{"formula": "orthorhombic BaF2", "case": "yttrium substituting for barium (YBa), in the growth that favours it most", "xc": "r2SCAN with HSE06 band edges", "midgap formation energy [eV]": -2.17}
{"formula": "orthorhombic LaScO3", "sg": "Pnma, No. 62", "case": "lanthanum interstitial (La_i)", "xc": "DD-RSH-CAM", "remark": "further charges may be stable", "trap level Et − Ev (+3/+2) [eV]": 4.91, "trap depth Ec − Et (+3/+2) [eV]": 2.31, "trap level Et − Ev (+2/+1) [eV]": 5.50, "trap depth Ec − Et (+2/+1) [eV]": 1.72, "trap level Et − Ev (+1/-1) [eV]": 5.56, "trap depth Ec − Et (+1/-1) [eV]": 1.66}